Computed values

1. gaseous GaBr3(NMe3): PBE0-D3(BJ) Ga-Br distance (centre to ligand) 2.305 Å, Ga-N distance (centre to ligand) 2.073 Å, intrinsic atomic orbital charge on the central Ga 0.57 e, Bader charge on the central Ga 1.48 e
2. gaseous GaBr3(PMe3)⁺, doublet, cation of: tribromo(trimethylphosphine)gallium: ωB97X-D3(BJ) Ga-Br distance (center to ligand) 2.258 Å, Ga-P distance 2.752 Å, Br-Ga-Br angle 120 degrees, smallest Br-Ga-P angle 88 degrees, largest Br-Ga-P angle 89 degrees
3. gaseous GaBrI⁺, singlet, cation of: bromoiodogallium: ωB97X-D3(BJ) Ga-Br distance 2.165 Å, Ga-I distance 2.340 Å, Br-Ga-I angle 180 degrees
4. gaseous GaBr3: PBE0-D3(BJ) Ga-Br distance (centre to ligand) 2.251 Å, intrinsic atomic orbital charge on the central Ga 0.61 e, Bader charge on the central Ga 1.40 e